Calculated properties

bismuth dioxide (BiO2) [C2/c] (+3% biaxial strain parallel to (001)) was studied in PET-MAD-S 1.6 (machine-learned potential), where its energy relative to the unstrained cell equals 12.33 meV/atom and its mean in-plane stress, positive in tension equals 4.500 GPa.